First-principles data

| Compound | Case | Functional | Isotropic ¹⁴N hyperfine coupling a [MHz] | Axial ¹⁴N hyperfine coupling b (A∥ = a + 2b) [MHz] | Quadrupole coupling eQVzz/h of ¹⁴N [MHz] | Net spin on the atom (in its Voronoi cell) [electrons] |
|---|---|---|---|---|---|---|
| aluminum nitride (AlN) | Y_{Al}-V_{N} associate, charge -2, spin 1/2, about Cs symmetry, nucleus: N with 4 Al at 1.88 to 1.90 Å, 6.43 Å from the atom with the most spin, mean of 2 alike | DD-PBE0 on HSE06 geometries | 1.88 | 0.17 | -0.14 | 0.004 |